Computed values

At the r2SCAN+rVV10 level, a Hf atom (in C13H17HfO; bonded to O and 10 C, and to O of the surface) of reacted Hf(MeCp)2Me(OMe) (split into C13H17HfO (on Mo and O) and CH3 (on Mo)) on Mo(110), with half a layer of O in threefold hollows (2×1) (coverage 0.55 per nm²) (remark: other products may be lower) shows a bonded Hf–O distance of 2.07 Å, a Hf-C bond length (min) of 2.49 Å, a longest Hf–C bond of 2.62 Å, an adsorbate–substrate bond distance d(Hf–O) of 2.10 Å and a height h above the top non-H atom of the adsorbate-free slab of 2.2 Å.
At the PBEsol level, 1L CuGaP2Se6 (CuInP2S6 prototype) (relaxed from a polar start, dipole pointing up) (remark: the same calculation in r2SCAN+rVV10 missed its lab check; another form is lower than the polar one) shows an upward off-centering of the mobile cation from the layer center of 1.236 Å.
At the optB88-vdW//rev-vdW-DF2 level, atomic I adsorbed on Si-terminated C54-TiSi2(111) precovered with 1.7 C6H6 per nm² (1.82 nm² cell) (remark: the same calculation in rev-vdW-DF2 missed its lab check on clean surfaces) shows a binding energy to the surface (negative if bound) of -2.61 eV.
According to r2SCAN, a free-standing 0.6 nm diameter [100] nanowire of AlSc in Pm-3m, no. 221 (5 atoms per repeat, as Al3Sc2) (remark: magnetic here, unlike the bulk, perhaps spuriously; functionals differ widely on its moments; another spin state competes) has a Fermi-level DOS per atom of 0.265 states/(eV atom).